First-principles data

Crystal; Space group; System; Functional; Remark; Result
VOCl; -; freestanding sheet, +2.4% biaxial strain in its plane; LDA; -; work function 5.43 eV
Ba3Mg2Cu2As4; P-3m1; -; PBEsol; -; formation energy -0.85 eV per atom
orthorhombic IrCoMo4WTa; Pmm2, #25; -; MACE-MPA-0 (machine-learned potential); without LO-TO splitting; highest zone-center phonon frequency 198 cm⁻¹
C6H4Br2O2S; Pc; -; DSH; -; computed smallest direct gap 5.999 eV
trigonal SiSn; P-3m1, #164; +2% uniaxial strain along [11-20]; PBEsol; -; volume 27.2 Å³ per atom
trigonal Al6AsN5; P31m, #157; -; PBEsol; -; volume 11.9 Å³ per atom
monoclinic Nb3TaAs2P2; C2, #5; -; PBEsol; -; density of states within about 0.2 eV of the Fermi level 0.138 states/eV per atom
HgScAu; P63/mmc; -; r2SCAN; -; "density 12.36 g/cm³; mean distance to the nearest neighbour 2.840 Å; lattice constant a 4.823 Å; lattice constant c 5.899 Å; shortest distance from Au to another atom 2.785 Å"